Computed values

We ran PBEsol on monoclinic Sc$_{5}$In$_{2}$N$_{7}$ (C2/m) and found that its calculated band gap is 0.83 eV.